Simulation summary

* MgZn7Se8 (#216), interstitial Ti atom (Ti_i), ordered alloy: HSE06 (remark: a lower state may be missing; less sure for a partly filled d or f shell; a charge may not be stable; the host's gap may be too narrow; this method missed its lab check) charge-state transition level (3+/2+) referenced to the VBM 0.24 eV, charge-state transition level (3+/2+) under the CBM 2.26 eV
* cadmium telluride, Te vacancy (VTe), defect charge of 0: r2SCAN (remark: such values missed their lab check, which had only other elements) mean initial-state Cd 3d binding energy shift of 2 atoms at 2.0 Å from the defect centre, relative to the pristine crystal -0.23 eV, mean initial-state Cd 3d binding energy shift of 2 atoms at 3.4 Å from the defect centre, relative to the pristine crystal 0.41 eV, mean initial-state Te 3d binding energy shift of 2 atoms at 4.3 Å from the defect centre, relative to the pristine crystal -0.04 eV, mean initial-state Te 3d binding energy shift of 4 atoms at 4.5 Å from the defect centre, relative to the pristine crystal -0.18 eV, mean initial-state Te 3d binding energy shift of 6 atoms at 4.7 Å from the defect centre, relative to the pristine crystal 0.14 eV
* (2×2)-O/Ru(0001), 0.25 ML in hcp hollow sites, band of the umbrella of CH3 bonded to Si (3 modes per cell) at the reacting site after the step SiMe3(NMe2) → SiMe3* + NMe2*, 1.0 nm² supercell: PBEsol (remark: not checked against measurements; the product may have lower forms) IR band intensity per simulation cell (electric field along the surface normal) 6.5 km/mol
* gallium phosphide, Ga antisite on the P site (GaP), ground-state structure at each charge state q: DD-r²SCAN (remark: the spin is unsure; not checked against measurements) lowest eigenvalue of the elastic dipole tensor in charge state 0 (positive for lattice expansion) 2.2 eV, second-largest principal component of the elastic dipole tensor for charge state 0 (positive if the defect expands the lattice) 3.1 eV, maximum eigenvalue of the elastic dipole tensor P_ij for q = 0 (positive = expansive) 8.6 eV
* Hf(CH3)2(NH3)Cp2 adsorbed on Hf/N-terminated HfN(100): optB88-vdW//rev-vdW-DF2 (remark: the same calculation in rev-vdW-DF2 missed its lab check; an adsorbate's ring lies on the surface, and has nearly left its metal) formation energy relative to Hf(s), CH4(g), NH3(g) and H2(g) 7.74 eV
* Si(100)-(2×1) with every dimer capped by one OH and one H, the OH groups aligned on one side of the row, Cl atom (bonded to In; one of 3 alike) of intact adsorbed InCl3, areal coverage of 0.85 per square nanometer: PBEsol ΔSCF on r²SCAN+rVV10 geometries (remark: its lab check passed, but had no case like this; the surface is metastable, as it has a lower form; less sure, as electrons probably drifted into a level that the hole pulls down) binding energy E_b of the chlorine 2p3/2 level with respect to the vacuum level of the surface without adsorbates (calibrated to one measured line) 203.68 eV
* α-Al2O3 (R-3c), Ga on Al's site next to interstitial O, charge -1, spin 1/2, about C1 symmetry, nucleus: Ga with 6 O at 1.90 to 2.15 Å, part of the defect, 4.08 Å from the atom with the most spin: HSE06 (remark: this charge is never the stable one) C_Q(⁶⁹Ga) 24.4 MHz, η_EFG 0.36, N↑ − N↓ in the atom's Voronoi cell 0.004 electrons, net s-electron spin within the atom's projector augmented-wave sphere -0.002 electrons, d-orbital spin population in the atom's PAW sphere 0.004 electrons
* RuTi (#221), Sb dopant on a Ti site (SbTi): optB86b-vdW on r²SCAN geometries (remark: not checked against measurements) defect formation energy of dissolved Sb, chemical potentials fixed by bulk Sb and bulk Ti 1.22 eV
* monoclinic HfO2(001)/amorphous SiO2 stack, O atom (bonded to 2 Si at 1.62 to 1.65 Å with an angle of 109°; 5.3 Å from the defect's centre; 2.0 Å into the amorphous SiO2 from the interface) at an O vacancy (charge 0; 6.2 Å into the amorphous SiO2 from the interface) in a stack: PBEsol ΔSCF on HSE06 geometries (remark: atoms' shifts narrowly missed their lab check; one small model of the interface; includes this model's interface dipole) ΔBE of O 1s (reference: mean line inside monoclinic HfO2, defect absent) 1.50 eV, O 1s binding energy shift due to initial-state effects, taking as reference the mean line inside the defect-free monoclinic HfO2 layer 0.19 eV, O 1s final-state shift relative to the mean line of the defect-free monoclinic HfO2 interior 1.31 eV
* hafnia (#29), In dopant on a Hf site (InHf), charge -2, spin 1/2, about C1 symmetry, nucleus: O with 3 Hf at 2.08 to 2.17 Å, 2.53 Å from the atom with the most spin: PBEsol on HSE06 geometries (remark: this charge is never the stable one; the electron may be partly the host's own) a_iso(¹⁷O) -45.4 MHz, anisotropic ¹⁷O hyperfine coupling constant b (A∥ = a + 2b) -4.27 MHz, N↑ − N↓ in the atom's Voronoi cell 0.052 electrons
* germanium, C-S pair (CGe–SGe), at the measured lattice, charge +1, spin 1/2, about C3v symmetry, nucleus: S with 3 Ge at 2.40 Å, part of the defect, 3.29 Å from the atom with the most spin: PBEsol on HSE06 geometries (remark: the isotropic part lacks core polarization) isotropic hyperfine parameter a for ³³S 28.8 MHz, dipolar part T of the ³³S hyperfine tensor (A∥ = A_iso + 2T) 0.44 MHz
* HZO (#4), Rh dopant on a Hf site (RhHf), ordered alloy, at the chemical-potential limit that minimizes the defect formation energy, μ_Rh = -0.32 eV and μ_Hf = -8.85 eV referenced to the elements: r²SCAN with HSE06 band edges (remark: an unsure finite-size correction; not checked against measurements) formation energy (charge -5, Fermi level at VBM) 20.68 eV
* amorphous In-Ga oxide (In:Ga = 2:1), O atom (bonded to 1 In and 2 Ga; 3.06 Å from the defect) at an O vacancy holding one H (charge +1; as H on metal; the missing O was bonded to 2 In and 2 Ga; nearest metals Ga at 2.0 Å, In at 2.0 Å, In at 2.2 Å, Ga at 2.5 Å and Ga at 3.7 Å): LAK on r²SCAN geometries (remark: such values missed their lab check; a learned potential made the glass) ¹⁷O quadrupolar coupling constant C_Q 3.85 MHz
* amorphous phase of In-Ga-Zn-O with 2:1:2 cation stoichiometry, Zn atom (bonded to 3 O; to 4 O without the defect; 1.46 Å from the defect) at an O vacancy (charge 0; the missing O was bonded to 1 In and 3 Zn; nearest metals Zn at 1.5 Å, In at 1.9 Å, Zn at 2.3 Å, Zn at 2.5 Å and Zn at 3.7 Å): r2SCAN (remark: such values missed their lab check; a learned potential made the glass; the sign means little, as η is near 1) ⁶⁷Zn quadrupolar coupling constant C_Q 18.2 MHz, quadrupolar asymmetry 0.91
* insertion reaction SiH2I2 + SiHCl → SiH2ISiHClI in the gas phase: PW6B95-D3(BJ)//ωB97X-D3(BJ) (remark: the same calculation in ωB97M-V missed its lab check on activation energies) activation enthalpy at 298 K relative to the separated reactants on the singlet surface -30.8 kJ mol⁻¹
* 2H-tungsten disulfide (#194), Nb-vacancy pair (NbW–VW), 2H polytype, at the measured lattice, charge -1, atom: Nb with 6 S at 2.40 to 2.47 Å and 1 W at 3.04 Å, part of the defect: r2SCAN Nb Bader charge q (ground state) 1.69 e
* step Rh(acac)(CO)2* → Rh(CO)2* + acac* on an Rh(211) slab carrying 7.9 preadsorbed NH per nm², 1.78 nm² cell, acac: acetylacetonate: optB88-vdW//rev-vdW-DF2 (remark: the same calculation in rev-vdW-DF2 missed its lab check on clean surfaces' barriers; DFT didn't follow the whole path; it binds differently on the clean surface) change in transition-state energy from the clean surface, with both energies relative to the gas 3.00 eV
* aqueous conversion of [Zr(HPO4)(OH)(H2O)4]⁺ (pentagonal bipyramidal, singlet, ligand bound by 2 phosphoryl O, protonated at phosphoryl O) to [Zr(H2PO4)(OH)2(H2O)3]⁺ (octahedral, singlet, ligand bound by 1 phosphoryl O, protonated at phosphoryl O ×2), balanced by liquid water; ligand, in any protonation state: phosphate: ωB97M-V/SMD//B3LYP-D4 with no outer waters (remark: not checked against measurements) ΔG⦵ at 25 °C 13.2 kJ mol⁻¹
* (10-14) MgCl2, ligand transfer Cl* + Zn(C2H5)2 → C2H5* + ZnCl(C2H5), which hands C2H5 to a top Mg atom (originally bonded to 5 Cl), surface unit cell of 1.56 nm²: ωB97M-V//r²SCAN+rVV10 (remark: not checked against measurements; the product has a lower form) energy of the separated products relative to the separated reactants 1.41 eV, ΔE_des of the gaseous product 0.93 eV
* ScF3(100) (5-fold-coordinated site), ligand transfer F* + SiCl3(CH3) → Cl* + SiFCl2(CH3), which hands Cl to a top Sc atom (originally bonded to 5 F), surface unit cell of 1.62 nm²: HSE06-D3(BJ)//r²SCAN+rVV10 (remark: r2SCAN+rVV10 missed its lab check on barriers; a more strongly bound state lies off this path; the barrier may be largely the molecule's release from another site) overall barrier height with desorption, max(E_j − E_i) for state j after state i 0.53 eV
* α-cristobalite SiO2(101) with 4.9 single silanols per nm², C atom (in C6H17HfN2S; bonded to 3 H and N; one of 2 alike) of the adsorbed product of the step O-Hf(NEtMe)3* + H2S → O-Hf(NEtMe)2(SH)* + HNEtMe (earlier: Hf(NEtMe)4 binds at O-H and loses NEtMe as HNEtMe), coverage 0.61 per nm²: r²SCAN on r²SCAN+rVV10 geometries (remark: the product may have lower forms) ground-state QTAIM charge of C 0.44 e, C Bader charge (core-hole state, incl. hole charge) -0.77 e, core-hole-induced increase in the adsorbate's Bader electron count (overestimates CT) 0.09, difference between the highest and lowest initial-state C 1s shifts of like atoms 0.28 eV
* a-Ga-Zn-O (cation ratio Ga:Zn = 1:1), Zn atom (bonded to 3 O; to 4 O without the defect; 2.38 Å from the defect) at an O vacancy (charge +2; the missing O was bonded to 1 Ga and 2 Zn; nearest metals Ga at 2.3 Å, Zn at 2.4 Å, Zn at 2.9 Å, Ga at 2.9 Å and Ga at 3.1 Å): LAK on r²SCAN geometries (remark: such values missed their lab check; a learned potential made the glass) ⁶⁷Zn quadrupolar coupling constant C_Q 56.4 MHz
* the gas-phase protolysis Hf(CH3O)(OH)3 + H2O → Hf(OH)4 + CH3OH: PBE0-D3(BJ)//ωB97X-D3(BJ) (remark: the same calculation in ωB97M-V missed its lab check on activation energies; the saddle lies below the separated products) activation enthalpy at 298 K relative to the separated reactants on the singlet surface -16.4 kJ mol⁻¹
* B-site-doped BP (F-43m) with 6.7×10²⁰ Si atoms per cm³ (1.56% of that sublattice), periodic neutral impurities, r2SCAN lattice of the undoped host, spin-orbit coupling neglected: TASK on r²SCAN geometries (remark: not checked against measurements) Fermi level relative to the conduction band minimum of the undoped host at the same electron concentration with a jellium background 0.199 eV
* disilicon dinitride oxide, recoiling N atom, 200-atom sinoite supercell with a > b > c at 0 K, struck atom 3-fold coordinated by Si, momentum along [0.24 -0.08 -1], at 35° to the direction of a bonded atom, initial line of flight passing 1.0 Å from the Si atom 1.4 Å ahead: r²SCAN molecular dynamics (remark: this method missed its lab check in oxides) TDE for any surviving defect 19.7 eV, displacement threshold energy E_d for creating a Frenkel pair of any atom 23.7 eV
* dissociative electron capture by gaseous TaF5(AsH3) to form atomic fluorine and TaF4(AsH3)⁻ (a loose cluster of fragments): CCSD(T)//ωB97X-D3(BJ) (remark: not checked against measurements) thermodynamic threshold (T = 0 K) 4.26 eV
* gaseous BMe3(SMe2), name: (dimethyl sulfide)trimethylboron: G0W0@ωB97X-D3(BJ)//ωB97X-D3(BJ) ionisation energy of occupied level 7, counted from the highest, degenerate levels grouped 13.7 eV, ionisation energy of occupied level 8, counted from the highest, degenerate levels grouped 14.0 eV, ionisation energy of occupied level 9, counted from the highest, degenerate levels grouped 14.7 eV, ionisation energy of occupied level 10, counted from the highest, degenerate levels grouped 15.1 eV, ionisation energy of occupied level 11, counted from the highest, degenerate levels grouped 15.5 eV, ionisation energy of occupied level 12, counted from the highest, degenerate levels grouped 16.2 eV
* one Nb atom on suspended single-layer 1H-WSe2 with one O substituting for Se on the upper side: r²SCAN+rVV10 (remark: this method missed its lab check; at its deepest site the atom has taken the place of one W, which it pushed off; a lower state that displaces an atom of the sheet isn't counted) E_sheet + E_free atom − E_sheet+atom at the most stable site 2.99 eV, energy at the most stable site relative to bulk Nb 3.77 eV, energy of the most strongly bound site measured from the adatom state on the pristine sheet -1.29 eV
* a-In-Ga-O (cation ratio In:Ga = 1:1), In atom (with a share of the trapped electrons; neighbours O at 2.14, 2.23 and 2.24 Å; nearest metal In at 2.93 Å; 2.0 Å from the defect) at an O vacancy with one H 3.7 Å away (charge -1; as H on metal; the missing O was bonded to 1 In and 2 Ga; the metals nearest to the vacant site are In at 1.5 Å, In at 2.0 Å, In at 2.4 Å, In at 3.3 Å and Ga at 3.3 Å): r²SCAN ΔSCF (remark: not checked against measurements; a learned potential made the glass; it may ionize in a larger cell; metals trap two of the electrons, and in HSE06 such forms are almost never as stable as charge +1; without the cell's charged background, about 0.2 eV higher per unit of positive charge) In 3d binding energy relative to the average for indium in the defect-free film -0.67 eV
* shorted capacitor of wurtzite Al0.67Sc0.33N (0001) on Pt(111) and under Nb-ended NbN(111), 8 cation planes thick, ordered alloy with zigzag chains of the rarer cation, fcc Pt and rock-salt NbN strained to fit the film, abrupt single-domain model, polarized toward the top interface, at the interface that the polarization points toward: r²SCAN+rVV10 (remark: not checked against measurements; the top electrode is strained by up to 5.0%) surface density of contacts between the film's N and the electrode's Nb 7.2 per nm², shortest contact distance between film N and electrode Nb atoms 2.48 Å, mean separation of film N and electrode Nb atoms in contact across the interface 2.52 Å, surface density of contacts between the film's Al and the electrode's Nb 21.7 per nm², shortest contact distance between film Al and electrode Nb atoms 2.80 Å, mean separation of film Al and electrode Nb atoms in contact across the interface 2.87 Å
* gas-phase protolysis Mo((CH3)3CN)2Cl2 + N2H4 → Mo((CH3)3CN)2(NH2NH)Cl + HCl: r²SCAN-D4//ωB97X-D3(BJ) (remark: the same calculation in ωB97M-V missed its lab check on transition metals' reaction enthalpies) molar reaction enthalpy Δ_rH at T = 298 K 39.5 kJ mol⁻¹
* a Si dangling bond (backed by two Si and one O) near the interface of HfO2 on Si(001), 0.4 Å into the Si from interface 1, the upper (001) face of Si against HfO2, total charge 0, reaction: Si• + NH3 → Si-NH2 + H: LC-ωPBE (remark: one path at one site in one model; the bonds that change differ from those named; the released atom ends up bonded, not free; the products have a lower arrangement; not checked against measurements) relative energy of the final state (zero: separated neutral dangling bond and NH3 gas molecule) 0.44 eV